compound  space group  functional  elastic constant C$_{44}$ [GPa]
GeSSe  P3m1, #156  optB88-vdW  9.04